r2SCAN+rVV10 gives the reaction Ta(NtBu)(NMe2)3 → Ta(NtBu)(NMe2)2* + NMe2* (Ta(NtBu)(NMe2)3 = (tert-butylimido)tris(dimethylamido)tantalum) at a full inhibitor layer of butanethiol (bound by BuSH → C4H9S* + ½ H2; 6.1 per nm²), less one molecule per cell, on Cu(111) (clean surface) (1.48 nm² cell) (remark: a surface atom is drawn up, over an unknown barrier; an inhibitor lifts off the surface, over an unknown barrier; an unconfirmed saddle; includes a rearrangement of the surface; the inhibitors move aside, over an unknown barrier) a transition-state Bader charge of the reacting Cu atom of 0.43 e, a transition-state Bader charge of the reacting Ta atom of 2.38 e and a transition-state Bader charge of the reacting N atom of -1.17 e.